crystal & case & theory & remark & Gibbs energy of the first transition state relative to the separated reactants (Si-F forms and H transfer, 25 °C) [kJ/mol] \\
\hline
cleavage of the Si-H bond of Si(GeH3)3-H (a cluster model of SiGe) by HF2⁻ with NH4⁺ in aqueous solution & 3 additional explicit water molecules, 1 M preassociated etchant, associative pathway & PBE0-D3(BJ)/SMD//B3LYP-D4 & this method missed its lab check; no saddle was found, so a constrained structure stands in for it & 73.8 \\